DFT results

- LaSc5In4 (#123): r2SCAN interband ε2 (3 eV) 13, interband ε2 (5 eV) 9.2
- Ba2Pt4In3 (#64): r2SCAN interband ε2 (0.5 eV) 77, interband ε2 (0.75 eV) 58, interband ε2 (1 eV) 43, interband ε2 (1.25 eV) 29, interband ε2 (1.5 eV) 19, interband ε2 (2 eV) 14
- CePt5 (#191): r2SCAN interband ε2 (0.5 eV) 54, interband ε2 (0.75 eV) 46, interband ε2 (1 eV) 49, interband ε2 (1.25 eV) 39, interband ε2 (1.5 eV) 37, interband ε2 (2 eV) 26
- ordered ScIn1.5Al0.5 (#65): r2SCAN interband ε2 (3 eV) 14, interband ε2 (5 eV) 11
- Ni2Ir (#164): r2SCAN interband ε2 (3 eV) 13, interband ε2 (5 eV) 5.5
- Ca4Mg3In2 (P-3m1): r2SCAN interband ε2 (0.5 eV) 59, interband ε2 (0.75 eV) 50, interband ε2 (1 eV) 38, interband ε2 (1.25 eV) 27, interband ε2 (1.5 eV) 20, interband ε2 (2 eV) 13
- ordered Ta1.5Nb1.5Ir (#25): r2SCAN interband ε2 (0.5 eV) 78, interband ε2 (0.75 eV) 68, interband ε2 (1 eV) 60, interband ε2 (1.25 eV) 41, interband ε2 (1.5 eV) 42, interband ε2 (2 eV) 38
- Ge3AsTe4 (#44): r²SCAN+rVV10 interband ε2 (3 eV) 11, interband ε2 (5 eV) 1.7
- Pd2Pt3Sb2 (#12): r2SCAN interband ε2 (3 eV) 11, interband ε2 (5 eV) 7.8
- LaPt2B (P6222): r2SCAN interband ε2 (0.5 eV) 32, interband ε2 (0.75 eV) 37, interband ε2 (1 eV) 34, interband ε2 (1.25 eV) 30, interband ε2 (1.5 eV) 23, interband ε2 (2 eV) 14
- ScZr2Pd3 (#123): r2SCAN interband ε2 (0.5 eV) 65, interband ε2 (0.75 eV) 41, interband ε2 (1 eV) 28, interband ε2 (1.25 eV) 20, interband ε2 (1.5 eV) 14, interband ε2 (2 eV) 6.8
- Ti3Ru4Sn (#47): r2SCAN interband ε2 (3 eV) 29, interband ε2 (5 eV) 12
- EuPtGe (P213): r2SCAN interband ε2 (0.5 eV) 43, interband ε2 (0.75 eV) 31, interband ε2 (1 eV) 25, interband ε2 (1.25 eV) 25, interband ε2 (1.5 eV) 21, interband ε2 (2 eV) 19
- AgInBi2 (#123): r²SCAN+rVV10 interband ε2 (3 eV) 15, interband ε2 (5 eV) 3.5
- Rb3Ag2Br7 (I4/mmm): r²SCAN+rVV10 interband ε2 (0.5 eV) 6.3, interband ε2 (0.75 eV) 7.4, interband ε2 (1 eV) 6.9, interband ε2 (1.25 eV) 5.8, interband ε2 (1.5 eV) 2.1, interband ε2 (2 eV) 0.89
- YInBi2 (P4/mmm): r²SCAN+rVV10 interband ε2 (0.5 eV) 81, interband ε2 (0.75 eV) 65, interband ε2 (1 eV) 41, interband ε2 (1.25 eV) 22, interband ε2 (1.5 eV) 17, interband ε2 (2 eV) 15
- ErRhGa (Pnma): r2SCAN interband ε2 (3 eV) 17, interband ε2 (5 eV) 7.1
- Sc6AsTe3Se2 (#12): r2SCAN interband ε2 (3 eV) 5.3, interband ε2 (5 eV) 8.4
- ScHf2Pd9 (#123): r2SCAN interband ε2 (0.5 eV) 7.4, interband ε2 (0.75 eV) 1.5, interband ε2 (1 eV) 1.3, interband ε2 (1.25 eV) 4.5, interband ε2 (1.5 eV) 12, interband ε2 (2 eV) 34
- Mg2Pd5Cu (#55): r2SCAN interband ε2 (3 eV) 10, interband ε2 (5 eV) 4.8
- In3Se2 (#43): r²SCAN+rVV10 interband ε2 (0.5 eV) 16, interband ε2 (0.75 eV) 21, interband ε2 (1 eV) 22, interband ε2 (1.25 eV) 20, interband ε2 (1.5 eV) 23, interband ε2 (2 eV) 25
- Mg2Cu3Al2 (#166): r2SCAN interband ε2 (0.5 eV) 47, interband ε2 (0.75 eV) 27, interband ε2 (1 eV) 10, interband ε2 (1.25 eV) 5.8, interband ε2 (1.5 eV) 5.3, interband ε2 (2 eV) 9.8
- Sc5Co4Ni (P4/mmm): r2SCAN interband ε2 (3 eV) 17, interband ε2 (5 eV) 10
- ScMgAg4 (#12): r2SCAN interband ε2 (0.5 eV) 37, interband ε2 (0.75 eV) 23, interband ε2 (1 eV) 31, interband ε2 (1.25 eV) 22, interband ε2 (1.5 eV) 17, interband ε2 (2 eV) 12
- Sc2ZrPt3 (#65): r2SCAN interband ε2 (0.5 eV) 50, interband ε2 (0.75 eV) 19, interband ε2 (1 eV) 12, interband ε2 (1.25 eV) 13, interband ε2 (1.5 eV) 11, interband ε2 (2 eV) 7.5
- Pt2AgZn (#166): r2SCAN interband ε2 (0.5 eV) 31, interband ε2 (0.75 eV) 22, interband ε2 (1 eV) 16, interband ε2 (1.25 eV) 12, interband ε2 (1.5 eV) 12, interband ε2 (2 eV) 12
- Zr6Co2Ir (#71): r2SCAN interband ε2 (0.5 eV) 71, interband ε2 (0.75 eV) 51, interband ε2 (1 eV) 41, interband ε2 (1.25 eV) 38, interband ε2 (1.5 eV) 32, interband ε2 (2 eV) 28
- Y2FeGa (#123): r2SCAN interband ε2 (0.5 eV) 39, interband ε2 (0.75 eV) 33, interband ε2 (1 eV) 25, interband ε2 (1.25 eV) 20, interband ε2 (1.5 eV) 15, interband ε2 (2 eV) 19
- HfZrMnIr (#216): r2SCAN interband ε2 (3 eV) 25, interband ε2 (5 eV) 11
- Na2PdAuIn4 (Amm2): r2SCAN interband ε2 (0.5 eV) 75, interband ε2 (0.75 eV) 43, interband ε2 (1 eV) 34, interband ε2 (1.25 eV) 29, interband ε2 (1.5 eV) 25, interband ε2 (2 eV) 18
- DyWC2 (#62): r2SCAN interband ε2 (3 eV) 14, interband ε2 (5 eV) 9.0
- Sc6Cu5Ag (Cmmm): r2SCAN interband ε2 (0.5 eV) 85, interband ε2 (0.75 eV) 27, interband ε2 (1 eV) 10, interband ε2 (1.25 eV) 7.1, interband ε2 (1.5 eV) 6.3, interband ε2 (2 eV) 6.6